Calculated properties

We ran ωB97M-V/SMD//B3LYP-D4 on SiF3-NHSiH3 + H3O⁺ (aq), TS3 of acid hydrolysis of Si-N, silicon nitride cluster model (6 further explicit waters, etchant at 1 mol/L, associative path; at this point: H transfer) and found that its Si-N Wiberg bond order (bond to the leaving group) is 0.62, its intrinsic atomic orbital charge on the central Si is 1.98 e and its intrinsic atomic orbital charge on the leaving N is -1.09 e. When the Ge–K complex (Ge_{Si}–K_{i}) in α-quartz O2Si (spin-1/2 center with charge 0 and roughly C1 symmetry) is calculated with hybrid DFT (HSE06) (remark: this charge is never the stable one), the net spin on all the Ge atoms is 0.50 electrons, the net spin on all the K atoms is 0.00 electrons, the net spin on all the O atoms is 0.48 electrons and the net spin on all the Si atoms is 0.01 electrons. When the In–N complex (In_{Sn}–N_{O}) in rutile O2Sn (space group P42/mnm, no. 136) (charge-state-specific ground-state geometry) is calculated with DD-r2SCAN (remark: the pair may not be bound; the supercell may bias an open shell's anisotropy; not checked against measurements), the slope of the formation energy with tensile biaxial strain in the (001) plane (charge -1, Fermi level at the valence band top) is -130 meV/% and the slope of the formation energy with tensile strain under uniaxial stress along [100] (charge -1, Fermi level at the valence band top) is -26 meV/%. When a C atom (bonded to 3 H and C; 2.5 Å above the adsorbate-free surface's top heavy atom) of intact adsorbed acetylacetone (enol) on hydroxylated monoclinic HfO2(001) surface (7.6 bridging OH/nm²) (adsorbate coverage of 0.95 per nm²) is calculated with r2SCAN ΔSCF on r2SCAN+rVV10 geometries (remark: not checked against measurements; at best metastable, as a reacted form is lower), the core-level C 1s binding-energy shift (relative to C bonded to 3 H and C in gaseous Hacac, 1.50 Å from its heavy neighbour) is -0.77 eV, the initial-state part of the C 1s shift (relative to C bonded to 3 H and C in gaseous Hacac, 1.50 Å from its heavy neighbour) is 0.34 eV and the final-state (screening) part of the C 1s shift (relative to C bonded to 3 H and C in gaseous Hacac, 1.50 Å from its heavy neighbour) is -1.11 eV. We ran ωB97M-V//ωB97X-D3(BJ) on the gas-phase abstraction Cu(P(CH3)3)(acac) + H → Cu(CH3C(O)CHC(CH2)O)(P(CH3)3) + H2 (acac: acetylacetonate) (remark: this method missed its lab check on activation energies) and found that its activation enthalpy at 298 K (from separated reactants, doublet path) is 28.4 kJ/mol. When the Al monomer at an A step (square microfacet) on Ni(111) is calculated with transition-state theory on r2SCAN+rVV10 with RPBE's prefactor (remark: this method missed its lab check on barriers), the rate per path of hopping along the step's foot (25 °C) is 1.4e+06 s⁻¹, the rate per path of hopping along the step's foot (100 °C) is 3e+07 s⁻¹, the rate per path of hopping along the step's foot (250 °C) is 9.8e+08 s⁻¹ and the rate per path of hopping along the step's foot (400 °C) is 6.7e+09 s⁻¹. We ran DFT (r2SCAN) on Co migration by the vacancy mechanism in RuSi (space group Pm-3m) (on Ru's site, paired with a vacancy of Ru) (remark: not checked against measurements; an upper bound; activation energies built on it missed their lab check) and found that its migration barrier (in all three dimensions) is 3.88 eV and its top of the highest hop in which the guest moves (above the lowest guest-vacancy pair) is 3.02 eV. We ran HSE06-D3(BJ)//r2SCAN+rVV10 on the reaction Si-H* + Sb(NMe2)3 → Si-Sb(NMe2)2* + HNMe2 (ligand exchange on a hydrogen-ended surface) on Si(100)-(2×1):H, one H per surface dimer atom (surface supercell of 1.18 nm²) (remark: not checked against measurements; includes a rearrangement after desorption) and found that its overall barrier (largest rise from any state to a later one, desorption included) is 0.54 eV. We ran transition-state theory on r2SCAN+rVV10 on the reaction Zn-O + H2 → Zn-H + H-O of one molecule with one Zn-O bond in amorphous ZnSnO3 (at one 1.99 Å bond picked as typical, with the attacked Zn bonded to 4 O, and the leaving O to 4 Zn at angles of 90°, 109° and 113° to the bond) (remark: not checked against measurements; a learned potential made the glass; other bonds change too; may be several orders of magnitude too high; the search is unsure in glasses with a metal; reducing the cations instead may be far more favourable; a higher saddle may lie on the way; no tunnelling or back reaction) and found that its log10 of the rate per bond in s⁻¹ (in equilibrium with the gas at 1 bar, 25 °C) is -22.3. When the Y–H complex (Y_{Zr}–H_{i}) in O4SiZr (space group I41/amd, no. 141) (charge 0, C1 symmetry, local vibrational mode: the 3rd highest of 4, in a phonon gap) is calculated with DFT (r2SCAN) (remark: its lab check passed, but had no case like this; the structure may be metastable in r2SCAN), the harmonic wavenumber is 785 cm-1 and the harmonic wavenumber (¹⁸O in place of ¹⁶O at an O 0.99 Å from the defect's H) is 770 cm-1. When the reaction GaCl2* → GaCl* + Cl* (decomposition of an adsorbed fragment; the group's Cl moves to a surface In atom that is three or more bonds from its site, and its Ga atom bonds to a surface N atom that is two bonds from its site) at two bonded surface atoms (In-H and N-GaCl2) on otherwise clean InN(10-10) surface (surface supercell of 1.61 nm²) is calculated with r2SCAN+rVV10 (remark: the initial surface has a lower form; the surface rearranged as it relaxed), the zero-point correction to the reaction energy is -0.01 eV. We ran HSE06 (relaxed in HSE06) on F_i defect in amorphous In-Ga oxide, cation ratio In:Ga = 1:5 (site where it relaxes to a fluoride ion in charge state -1, F coordinated to two Ga atoms at 2.08 and 2.09 Å, EF at the CBM, relative to ½F2) (remark: a learned potential made the glass; not checked against measurements; one site in one model; includes a lasting rearrangement of the glass) and found that its formation energy (charge -1) is -3.44 eV. We ran PBEsol ΔSCF on r2SCAN+rVV10 geometries on a Si atom (in C2H7NSi; bonded to H and N, and to N of the surface) of the adsorbed product of the step N-SiH(NMe2)2* + H → N-SiH(NMe2)* + HNMe2 (earlier: SiH(NMe2)3 binds at N-H and loses NMe2 as HNMe2) on β-Si3N4(0001) with 6.0 NH2 and 6.0 NH per nm² (coverage 0.67 per nm²) (remark: its lab check passed, but had no case like this; the product may have lower forms) and found that its core-level Si 2p3/2 binding energy (from the vacuum level of the adsorbate-free surface, calibrated to one measured line) is 104.59 eV and its core-level Si 2p3/2 binding-energy shift (relative to the substrate's own line) is 0.04 eV. We ran ωB97M-V/SMD//B3LYP-D4 on the second transition state in the aqueous oxidation of the Si-Ge bond of Si(GeH3)(OH)2-GeH3 (a cluster model of SiGe) by H2O2 (1 further explicit water, etchant at 1 mol/L, multistep oxidation; at this point: Ge-O forms, Si-Ge breaks, O-O breaks and H transfer) and found that its Si-Ge Wiberg bond order (bond to the leaving group) is 0.67, its intrinsic atomic orbital charge on the central Si is 1.27 e and its intrinsic atomic orbital charge on the leaving Ge is 0.11 e. When MoS2 (2H, freestanding monolayer, 2% biaxial compression) with W in place of one Mo atom is calculated with rev-vdW-DF2 (remark: a lower bound, as the guest's own compounds aren't counted; not checked against measurements), the formation energy when neutral (Mo-rich, with W from bcc W) is 0.18 eV and the formation energy when neutral (S-rich, with W from bcc W) is -2.46 eV. When the reactant-side complex (gas-phase protolysis, Ti(CH3O)2Cl2 + CH3OH → Ti(CH3O)3Cl + HCl) (in the singlet electronic state) is calculated with PBE0-D3(BJ)//ωB97X-D3(BJ) (remark: not checked against measurements), the enthalpy at 298 K relative to the separated reactants is -45.3 kJ/mol.